Calculated properties

BLYP gives orthorhombic MgPb2S3 (space group Immm, No. 71) a theoretical E_gap of 1.0 eV.